Simulation summary

rhombohedral TlSc3(BO3)4 in R32
functional: r2SCAN meta-GGA
electrons per atom (filled shells, B 2p): 1.0
band centre from the valence band top (filled shells, B 2p): -4.31 eV
electrons per atom (filled shells, O 2p): 4.9
band centre from the valence band top (filled shells, O 2p): -2.65 eV

cubic Sc-Zr-Ir-Zn compound ScZrIrZn in F-43m
functional: r2SCAN meta-GGA
electrons per atom (filled shells, Zn 3d): 9.9
band centre from the Fermi level (filled shells, Zn 3d): -7.60 eV

orthorhombic BaCu6Ge2S8 in Pbcm
functional: r2SCAN meta-GGA
electrons per atom (filled shells, Ge 4p): 2.2
electrons per atom (filled shells, S 3p): 4.8
band centre from the valence band top (filled shells, S 3p): -4.12 eV

K2LiHgCl5 in Cmc21
functional: r2SCAN+rVV10
electrons per atom (filled shells, K 3p): 6.0
band centre from the valence band top (filled shells, K 3p): -11.21 eV
electrons per atom (filled shells, Hg 5d): 10
band centre from the valence band top (filled shells, Hg 5d): -5.06 eV
electrons per atom (filled shells, Cl 3p): 5.7
band centre from the valence band top (filled shells, Cl 3p): -1.25 eV

monoclinic NaSn(CO3)(PO4) in P2_1/m
functional: r2SCAN meta-GGA
electrons per atom (filled shells, P 3p): 1.0
band centre from the valence band top (filled shells, P 3p): -5.53 eV
electrons per atom (filled shells, O 2p): 4.9
band centre from the valence band top (filled shells, O 2p): -2.96 eV

hexagonal yttrium rhodium germanide (YRh3Ge2) in P6_3/mmc
functional: r2SCAN meta-GGA
electrons per atom (filled shells, Y 4d): 2.0
band centre from the Fermi level (filled shells, Y 4d): -2.73 eV
electrons per atom (filled shells, Rh 4d): 8.4
band centre from the Fermi level (filled shells, Rh 4d): -2.68 eV
electrons per atom (filled shells, Ge 4s): 1.3
band centre from the Fermi level (filled shells, Ge 4s): -9.49 eV

monoclinic Mn-Pd-Bi compound MnPd4Bi in C2/m
functional: r2SCAN meta-GGA
electrons per atom (filled shells, Bi 6p): 3.2
band centre from the Fermi level (filled shells, Bi 6p): -4.41 eV

Y2CuGe3 in Fmmm
functional: r2SCAN meta-GGA
electrons per atom (filled shells, Y 4d): 2.2
band centre from the Fermi level (filled shells, Y 4d): -2.60 eV
electrons per atom (filled shells, Cu 3d): 9.7
band centre from the Fermi level (filled shells, Cu 3d): -3.99 eV
electrons per atom (filled shells, Ge 4s): 1.3
band centre from the Fermi level (filled shells, Ge 4s): -9.70 eV

tetragonal yttrium hafnium germanide (Y2Hf3Ge4) in P4_12_12
functional: r2SCAN meta-GGA
electrons per atom (filled shells, Y 4d): 2.1
band centre from the Fermi level (filled shells, Y 4d): -2.29 eV
electrons per atom (filled shells, Hf 5d): 3.1
band centre from the Fermi level (filled shells, Hf 5d): -2.13 eV
electrons per atom (filled shells, Ge 4s): 1.3
band centre from the Fermi level (filled shells, Ge 4s): -8.93 eV

matlockite-type EuIF
functional: r2SCAN+rVV10
electrons per atom (filled shells, Eu 5d): 0.8
band centre from the valence band top (filled shells, Eu 5d): -5.72 eV
electrons per atom (filled shells, Eu 4f): 7.0
band centre from the valence band top (filled shells, Eu 4f): -0.10 eV
electrons per atom (filled shells, I 5p): 5.3
band centre from the valence band top (filled shells, I 5p): -4.17 eV

Sc2OCl2 in C2/m
functional: r2SCAN+rVV10
electrons per atom (filled shells, Sc 3d): 1.5
band centre from the valence band top (filled shells, Sc 3d): -3.60 eV
electrons per atom (filled shells, O 2p): 4.9
band centre from the valence band top (filled shells, O 2p): -5.99 eV
electrons per atom (filled shells, Cl 3p): 5.4
band centre from the valence band top (filled shells, Cl 3p): -5.28 eV

VBSe3 in R-3
functional: r2SCAN+rVV10
electrons per atom (filled shells, V 3d): 3.7
band centre from the Fermi level (filled shells, V 3d): -1.71 eV
electrons per atom (filled shells, B 2p): 2.4
electrons per atom (filled shells, Se 4p): 4.3
band centre from the Fermi level (filled shells, Se 4p): -2.75 eV

orthorhombic rubidium dysprosium zinc telluride (RbDyZnTe3) in Cmcm
functional: r2SCAN+rVV10
electrons per atom (filled shells, Rb 4p): 6.0
band centre from the valence band top (filled shells, Rb 4p): -11.22 eV
electrons per atom (filled shells, Dy 5d): 1.9
electrons per atom (filled shells, Zn 3d): 10
band centre from the valence band top (filled shells, Zn 3d): -7.00 eV
electrons per atom (filled shells, Te 5s): 1.8

YAc(BO3)2 in C2/c
functional: r2SCAN meta-GGA
electrons per atom (filled shells, B 2p): 1.0
band centre from the valence band top (filled shells, B 2p): -4.34 eV
electrons per atom (filled shells, O 2p): 4.8
band centre from the valence band top (filled shells, O 2p): -2.64 eV

tetragonal Sc2Mg2PdPt2Zn in P-4m2
functional: r2SCAN meta-GGA
electrons per atom (filled shells, Zn 3d): 10
band centre from the Fermi level (filled shells, Zn 3d): -7.59 eV

tetragonal Ti-Au-Al compound Ti5Au2Al in I4/mmm
functional: r2SCAN meta-GGA
electrons per atom (filled shells, Ti 3d): 2.9
band centre from the Fermi level (filled shells, Ti 3d): -1.25 eV
electrons per atom (filled shells, Au 5d): 9.6
band centre from the Fermi level (filled shells, Au 5d): -5.29 eV
electrons per atom (filled shells, Al 3p): 2.7
band centre from the Fermi level (filled shells, Al 3p): -2.33 eV

tetragonal Ca-Y-Pd compound CaYPd in I4mm
functional: r2SCAN meta-GGA
electrons per atom (filled shells, Y 4d): 2.1
band centre from the Fermi level (filled shells, Y 4d): -1.74 eV
electrons per atom (filled shells, Pd 4d): 9.4
band centre from the Fermi level (filled shells, Pd 4d): -3.35 eV

monoclinic potassium strontium cadmium bromide (KSrCdBr5) in C2/c
functional: r2SCAN+rVV10
electrons per atom (filled shells, K 3p): 6.0
band centre from the valence band top (filled shells, K 3p): -11.92 eV
electrons per atom (filled shells, Cd 4d): 10
band centre from the valence band top (filled shells, Cd 4d): -6.97 eV
electrons per atom (filled shells, Br 4p): 5.7
band centre from the valence band top (filled shells, Br 4p): -1.04 eV

rhombohedral nickel palladium antimonide (NiPd3Sb8) in R-3
functional: r2SCAN meta-GGA
electrons per atom (filled shells, Ni 3d): 8.9
band centre from the Fermi level (filled shells, Ni 3d): -2.31 eV
electrons per atom (filled shells, Pd 4d): 9.2
band centre from the Fermi level (filled shells, Pd 4d): -3.77 eV
electrons per atom (filled shells, Sb 5s): 1.7
band centre from the Fermi level (filled shells, Sb 5s): -9.23 eV

orthorhombic Cu-Au-Ga compound Cu8Au4Ga in Pmm2
functional: r2SCAN meta-GGA
electrons per atom (filled shells, Cu 3d): 9.8
band centre from the Fermi level (filled shells, Cu 3d): -2.83 eV
electrons per atom (filled shells, Au 5d): 9.7
band centre from the Fermi level (filled shells, Au 5d): -4.93 eV
electrons per atom (filled shells, Ga 4s): 1.4
band centre from the Fermi level (filled shells, Ga 4s): -6.78 eV

triclinic SrUO2(SeO3)2 in P-1
functional: r2SCAN meta-GGA
electrons per atom (filled shells, O 2p): 4.7
band centre from the valence band top (filled shells, O 2p): -2.41 eV

hexagonal CaS (calcium monosulfide) in P6_3/mmc
functional: r2SCAN meta-GGA
electrons per atom (filled shells, S 3p): 5.4
band centre from the valence band top (filled shells, S 3p): -1.52 eV

Ti3VGe2C2 in P3m1
functional: r2SCAN meta-GGA
electrons per atom (filled shells, Ti 3d): 2.9
band centre from the Fermi level (filled shells, Ti 3d): -2.73 eV
electrons per atom (filled shells, V 3d): 3.9
band centre from the Fermi level (filled shells, V 3d): -2.57 eV
electrons per atom (filled shells, Ge 4s): 1.5
band centre from the Fermi level (filled shells, Ge 4s): -8.85 eV

tetragonal Sr-Ni-Pd-Ga compound SrNiPdGa2 in I-4m2
functional: r2SCAN meta-GGA
electrons per atom (filled shells, Ga 4p): 2.4
band centre from the Fermi level (filled shells, Ga 4p): -2.52 eV

rhombohedral Sr2La3Co4FeO15 in R3m
functional: r2SCAN+U
electrons per atom (filled shells, La 5d): 1.1
band centre from the Fermi level (filled shells, La 5d): -3.20 eV
electrons per atom (filled shells, La 4f): 0.2
band centre from the Fermi level (filled shells, La 4f): -2.21 eV
electrons per atom (filled shells, Co 3d): 6.9
band centre from the Fermi level (filled shells, Co 3d): -3.76 eV

monoclinic calcium palladium antimonide (Ca2PdSb) in P2_1/m
functional: r2SCAN+rVV10
electrons per atom (filled shells, Pd 4d): 9.7
band centre from the Fermi level (filled shells, Pd 4d): -2.64 eV
electrons per atom (filled shells, Sb 5s): 1.7
band centre from the Fermi level (filled shells, Sb 5s): -9.50 eV
electrons per atom (filled shells, Sb 5p): 4.6
band centre from the Fermi level (filled shells, Sb 5p): -2.50 eV

triclinic Bi2O(SeO4)2 in P-1
functional: r2SCAN meta-GGA
electrons per atom (filled shells, Bi 6s): 1.8
band centre from the valence band top (filled shells, Bi 6s): -7.65 eV
electrons per atom (filled shells, Bi 6p): 1.2
band centre from the valence band top (filled shells, Bi 6p): -3.57 eV
electrons per atom (filled shells, Se 4p): 1.4
band centre from the valence band top (filled shells, Se 4p): -5.55 eV

tetragonal strontium europium titanium oxide (SrEu2Ti2O7) in I4/mmm
functional: r2SCAN meta-GGA
electrons per atom (filled shells, Eu 5d): 0.9
band centre from the valence band top (filled shells, Eu 5d): -5.02 eV
electrons per atom (filled shells, Eu 4f): 6.8
band centre from the valence band top (filled shells, Eu 4f): -0.17 eV
electrons per atom (filled shells, Ti 3d): 2.0
band centre from the valence band top (filled shells, Ti 3d): -5.82 eV

monoclinic lanthanum cobalt germanide (La11Co4Ge6) in C2/m
functional: r2SCAN meta-GGA
electrons per atom (filled shells, Ge 4s): 1.4
band centre from the Fermi level (filled shells, Ge 4s): -7.81 eV
electrons per atom (filled shells, Ge 4p): 3.1
band centre from the Fermi level (filled shells, Ge 4p): -1.60 eV

KSi2O4(OH) in C2/m
functional: r2SCAN meta-GGA
electrons per atom (filled shells, K 3p): 6.0
band centre from the valence band top (filled shells, K 3p): -10.76 eV
electrons per atom (filled shells, H 1s): 0.4
band centre from the valence band top (filled shells, H 1s): -6.06 eV
electrons per atom (filled shells, Si 3p): 0.9
band centre from the valence band top (filled shells, Si 3p): -4.66 eV

AuCdSb in F-43m
functional: r2SCAN meta-GGA
electrons per atom (filled shells, Au 5d): 9.7
band centre from the Fermi level (filled shells, Au 5d): -5.35 eV
electrons per atom (filled shells, Cd 4d): 10
band centre from the Fermi level (filled shells, Cd 4d): -9.52 eV
electrons per atom (filled shells, Sb 5s): 1.9
band centre from the Fermi level (filled shells, Sb 5s): -9.74 eV

monoclinic sodium lanthanum bismuth sulfide (Na3LaBi2S6) in C2/m
functional: r2SCAN meta-GGA
electrons per atom (filled shells, S 3p): 4.9
band centre from the valence band top (filled shells, S 3p): -1.69 eV